Formula	Space group	Case	Functional	Remark	Result
Yb2Ge	Pnma	(001) surface, ending in Yb over Ge	r²SCAN	-	outer atoms move out from slab middle (Yb) 0.17 Å
orthorhombic ordered Mg0.75Hg0.25O	Cmmm, no. 65	self-trapped electron	r²SCAN	no self-trapped carrier was found	trapping energy 0.00 eV